DFT results

Ru-site P at the commensurate RuAl(110)/3C-SiC(111) heterointerface, Si-terminated on the SiC side (solute on an Ru site 3.2 Å from the interface, one per 1.64 nm², 13:20 cell match, 16.1° rotation, SiC strain 0.8% and -1.3%) was studied in DFT-r2SCAN (remark: not checked against measurements; an idealized interface, with no sites tried inside the SiC; the host has moments that may be an artifact), where its E_seg vs. substitutional solute in bulk RuAl (E_seg < 0: segregation favored) equals -0.54 eV. Si substituting for Ru at the coincidence interface of RuAl(110) with N-terminated TiN(111) (substituting on the most compressed Ru site, one solute atom per 1.64 nm², matched at 13:21 surface cells, rotated by 11.3°, TiN strained by 1.7% and -1.2%) was studied in DFT-r2SCAN (remark: not checked against measurements; an idealized interface, with no sites tried inside the TiN), where its E_seg vs. substitutional solute in bulk RuAl (E_seg < 0: segregation favored) equals -0.19 eV. Within DFT-r2SCAN, Mg substituting for Ru at the Σ3 (111)[1-10] symmetric tilt grain boundary in RuAl with the CsCl structure (0.62 nm² per solute atom) (remark: not checked against measurements) is found to have an impurity segregation energy at the most favourable site with respect to a substitutional lattice site in bulk RuAl (negative = exothermic) of -0.09 eV.